crystal; case; functional; remark; result
L12 Al3Sc(111) / about 5 Å of melt-quenched TaN / L12 Al3Sc(111) junction; the lowest in energy of 3 small samples, listed from the bottom up, close-packed rows parallel, the two leads aligned; r2SCAN + Landauer transport; "this method missed its lab check on sharp joins of pure metals; a learned potential made the glass; the film has reacted with the leads"; "AR 3.74 fΩ m²; mean electron reflection probability 66.9 %; specific Landauer conductance (per unit area) 0.1788 ×10¹⁵ S/m²"
fcc Ir(111) / ≈5 Å melt-quenched a-TaN / fcc Ir(111); the lowest in energy of 3 small samples, listed from the bottom up, close-packed rows parallel, the two leads twinned; PBEsol + Landauer transport; "the same calculation in r2SCAN missed its lab check on sharp joins of pure metals; a learned potential made the glass"; "AR 4.64 fΩ m²; mean electron reflection probability 90.0 %; specific Landauer conductance (per unit area) 0.1938 ×10¹⁵ S/m²"
C54 TiSi2(001) / 7.7 F atoms per nm² / bcc Mo(110) junction; listed from the bottom up, matched at 4:11 surface cells, strained by up to 2%, each crystal's close-packed rows turned from the last one's by 13°, with a the shortest axis and c the longest; r2SCAN + Landauer transport; "this method missed its lab check on sharp joins of pure metals; an idealized interface; a lower structure may exist"; "AR 3.97 fΩ m²; mean probability of reflection for electrons arriving from the underlying TiSi2 64.8 %; R̄ (incident from top Mo) 83.8 %; specific Landauer conductance (per unit area) 0.1872 ×10¹⁵ S/m²"
the Σ3 (44-5)/(-2-27)[1-10] asymmetric tilt grain boundary in CsCl-type NiAl; -; PBEsol + Landauer transport; the same calculation in r2SCAN missed its lab check on pure metals' clean boundaries; "AR 0.413 fΩ m²; 1 − T̄ for electrons incident from the (44-5) grain (T̄ = mean transmission probability) 32.3 %; 1 − T̄ for electrons incident from the (-2-27) grain (T̄ = mean transmission probability) 28.1 %; specific Landauer conductance (per unit area) 0.7306 ×10¹⁵ S/m²"
junction of two fcc Cu(001) electrodes with 7 Cl atoms per nm² between them; listed from the bottom up, close-packed rows parallel; PBEsol + Landauer transport; "the same calculation in r2SCAN missed its lab check on sharp joins of pure metals; an idealized interface"; "AR 2.60 fΩ m²; mean electron reflection probability 74.3 %; specific Landauer conductance (per unit area) 0.2858 ×10¹⁵ S/m²"
the Σ31 (651)[-111] symmetric tilt grain boundary in CsCl-type RuAl; -; PBEsol + Landauer transport; the same calculation in r2SCAN missed its lab check on pure metals' clean boundaries; "AR 0.564 fΩ m²; mean electron reflection probability 43.5 %; specific Landauer conductance (per unit area) 0.7728 ×10¹⁵ S/m²"
Σ77 (645)[11-2] symmetric tilt grain boundary in fcc Ir; -; PBEsol + Landauer transport; the same calculation in r2SCAN missed its lab check; "AR 0.476 fΩ m²; mean electron reflection probability 48.1 %; specific Landauer conductance (per unit area) 1.009 ×10¹⁵ S/m²"
the bcc W(110) / 7 Si atoms per nm² / bcc W(110) junction; listed from the bottom up, close-packed rows parallel; r2SCAN + Landauer transport; "this method missed its lab check on sharp joins of pure metals; an idealized interface; a lower structure may exist"; "AR 1.55 fΩ m²; mean electron reflection probability 55.4 %; specific Landauer conductance (per unit area) 0.3571 ×10¹⁵ S/m²"
(40-45)[1-210] STGB in hcp Ru; -; PBEsol + Landauer transport; the same calculation in r2SCAN missed its lab check; "AR 0.575 fΩ m²; mean electron reflection probability 48.9 %; specific Landauer conductance (per unit area) 0.8495 ×10¹⁵ S/m²"
Σ5 (310)[001] symmetric tilt grain boundary in CsCl-type IrAl; -; PBEsol + SOC + Landauer transport; the same calculation in r2SCAN missed its lab check on pure metals' clean boundaries; "AR 5.13 fΩ m²; mean electron reflection probability 61.7 %; specific Landauer conductance (per unit area) 0.1204 ×10¹⁵ S/m²"
twin boundary on the (11-20) plane of WC-type MoP; -; LAK + Landauer transport; the same calculation in r2SCAN missed its lab check on pure metals' clean boundaries; "AR 7.21 fΩ m²; mean electron reflection probability 80.8 %; specific Landauer conductance (per unit area) 0.1121 ×10¹⁵ S/m²"
bcc Mo(110)/Cl/bcc Mo(110) junction with 12.5 Cl atoms per nm²; listed from the bottom up, close-packed rows parallel; r2SCAN + Landauer transport; "this method missed its lab check on sharp joins of pure metals; an idealized interface; tunneling, so only an order of magnitude"; "AR 196 fΩ m²; mean electron reflection probability 99.6 %; specific Landauer conductance (per unit area) 0.005070 ×10¹⁵ S/m²"
the Σ25 (430)[001] symmetric tilt grain boundary in bcc Nb; -; PBEsol + Landauer transport; the same calculation in r2SCAN missed its lab check; "AR 0.460 fΩ m²; mean electron reflection probability 46.6 %; specific Landauer conductance (per unit area) 1.013 ×10¹⁵ S/m²"
the Σ61 (650)[001] symmetric tilt grain boundary in fcc Al; -; PBEsol + Landauer transport; the same calculation in r2SCAN missed its lab check; "AR 0.228 fΩ m²; mean electron reflection probability 24.9 %; specific Landauer conductance (per unit area) 1.093 ×10¹⁵ S/m²"
C40 VSi2(0001) / 7 atomic planes of Ta-terminated rock-salt TaN(111) / C40 VSi2(0001) junction; listed from the bottom up, matched at 3:7:3 surface cells, strained by up to 3.1%, each crystal's close-packed rows turned from the last one's by 18° then 18°; r2SCAN + Landauer transport; "this method missed its lab check on sharp joins of pure metals; an idealized interface"; "AR 5.67 fΩ m²; mean electron reflection probability 68.0 %; specific Landauer conductance (per unit area) 0.1198 ×10¹⁵ S/m²"
bcc Mo(110) / about 7 Å of melt-quenched MoO2 / bcc W(110) junction; mean of 3 small samples, listed from the bottom up, strained by up to 0.3%, close-packed rows parallel; r2SCAN + Landauer transport; "this method missed its lab check on sharp joins of pure metals; a learned potential made the glass; the film has reacted with the leads"; AR 10.7 fΩ m²
Σ3 (111)[1-10] symmetric tilt grain boundary in rock-salt HfN; -; PBEsol + Landauer transport; the same calculation in r2SCAN missed its lab check on pure metals' clean boundaries; "AR 0.634 fΩ m²; mean electron reflection probability 43.1 %; specific Landauer conductance (per unit area) 0.6802 ×10¹⁵ S/m²"
asymmetric 48.2° grain boundary (5 -7 1)/(-1 -1 1) (Σ15) in L12 Al3Lu; -; r2SCAN + Landauer transport; "this method missed its lab check on pure metals' clean boundaries; a form of nearly equal energy has another resistance"; "AR 1.99 fΩ m²; 1 − T̄ for electrons incident from the (5 -7 1) grain (T̄ = mean transmission probability) 53.5 %; 1 − T̄ for electrons incident from the (-1 -1 1) grain (T̄ = mean transmission probability) 51.5 %; specific Landauer conductance (per unit area) 0.2632 ×10¹⁵ S/m²"
asymmetric 26.5° grain boundary (7 -12 4)/(-13 -6 2) (Σ19) in fluorite CoSi2; -; LAK + Landauer transport; "the same calculation in r2SCAN missed its lab check on pure metals' clean boundaries; a form of nearly equal energy has another resistance"; "AR 1.94 fΩ m²; 1 − T̄ for electrons incident from the (7 -12 4) grain (T̄ = mean transmission probability) 61.1 %; 1 − T̄ for electrons incident from the (-13 -6 2) grain (T̄ = mean transmission probability) 60.7 %; specific Landauer conductance (per unit area) 0.3140 ×10¹⁵ S/m²"
Σ3 (111)[1-10] symmetric tilt grain boundary in rock-salt ZrN; -; LAK + Landauer transport; the same calculation in r2SCAN missed its lab check on pure metals' clean boundaries; "AR 0.737 fΩ m²; mean electron reflection probability 46.2 %; specific Landauer conductance (per unit area) 0.6267 ×10¹⁵ S/m²"
the Σ19 (331)[1-10] symmetric tilt grain boundary in CsCl-type RhAl; -; PBEsol + Landauer transport; the same calculation in r2SCAN missed its lab check on pure metals' clean boundaries; "AR 3.61 fΩ m²; mean electron reflection probability 60.7 %; specific Landauer conductance (per unit area) 0.1682 ×10¹⁵ S/m²"
asymmetric 48.9° grain boundary (1 -4 0)/(-10 -2 7) (Σ51) in fcc Rh; -; PBEsol + Landauer transport; the same calculation in r2SCAN missed its lab check; "AR 0.464 fΩ m²; 1 − T̄ for electrons incident from the (1 -4 0) grain (T̄ = mean transmission probability) 52.6 %; 1 − T̄ for electrons incident from the (-10 -2 7) grain (T̄ = mean transmission probability) 51.7 %; specific Landauer conductance (per unit area) 1.122 ×10¹⁵ S/m²"
the fcc Rh(111) / 4 atomic planes of rock-salt TiN(001) / fcc Rh(111) junction; listed from the bottom up, matched at 16:11:16 surface cells, strained by up to 1.6%, each crystal's close-packed rows turned from the last one's by 4° then 4°, the two leads twinned; r2SCAN + Landauer transport; "this method missed its lab check on sharp joins of pure metals; an idealized interface; it has moments that may be an artifact"; "AR 2.54 fΩ m²; mean electron reflection probability 84.9 %; specific Landauer conductance (per unit area) 0.3350 ×10¹⁵ S/m²"
rocksalt-TaC(001)/fcc-Ir(111) interface; listed from the bottom up, matched at 10:15 surface cells, strained by up to 1.9%, each crystal's close-packed rows turned from the last one's by 4°; PBEsol + SOC + Landauer transport; "the same calculation in r2SCAN missed its lab check on sharp joins of pure metals; an idealized interface"; "AR 1.57 fΩ m²; mean probability of reflection for electrons arriving from the underlying TaC 55.2 %; R̄ (incident from top Ir) 76.4 %; specific Landauer conductance (per unit area) 0.4194 ×10¹⁵ S/m²"
bcc W(110) / L12 Al3Sc(111) junction; listed from the bottom up, matched at 12:3 surface cells, strained by up to 2.6%, close-packed rows parallel; PBEsol + Landauer transport; "the same calculation in r2SCAN missed its lab check on sharp joins of pure metals; an idealized interface"; "AR 2.27 fΩ m²; ⟨R⟩ for electrons impinging from the bottom W lead 69.4 %; R̄ for electrons incident from the upper Al3Sc 51.8 %; specific Landauer conductance (per unit area) 0.2675 ×10¹⁵ S/m²"
Ru(hcp)(0001) / a-W2N, about 10 Å, melt-quenched / Ru(hcp)(0001); mean of 3 small samples, listed from the bottom up, close-packed rows parallel; r2SCAN + Landauer transport; "this method missed its lab check on sharp joins of pure metals; a learned potential made the glass"; AR 2.79 fΩ m²
(21-33) twin grain boundary in hcp hafnium; -; r2SCAN + Landauer transport; this method missed its lab check; "AR 2.24 fΩ m²; mean electron reflection probability 54.1 %; specific Landauer conductance (per unit area) 0.2419 ×10¹⁵ S/m²"
Σ3 (441)/(225)[1-10] asymmetric tilt grain boundary in fcc Au; -; LAK + Landauer transport; the same calculation in r2SCAN missed its lab check; "AR 0.107 fΩ m²; 1 − T̄ for electrons incident from the (441) grain (T̄ = mean transmission probability) 9.87 %; 1 − T̄ for electrons incident from the (225) grain (T̄ = mean transmission probability) 7.39 %; specific Landauer conductance (per unit area) 0.8088 ×10¹⁵ S/m²"
the Al-terminated θ-CuAl2(110) / MnP-type NiSi(010) junction; listed from the bottom up, matched at 4:3 surface cells, strained by up to 2.5%, each crystal's close-packed rows turned from the last one's by 13°; PBEsol + Landauer transport; "the same calculation in r2SCAN missed its lab check on sharp joins of pure metals; an idealized interface; may not be converged"; "AR 1.68 fΩ m²; mean probability of reflection for electrons arriving from the underlying CuAl2 65.2 %; R̄ for electrons incident from the upper NiSi 42.5 %; specific Landauer conductance (per unit area) 0.3208 ×10¹⁵ S/m²"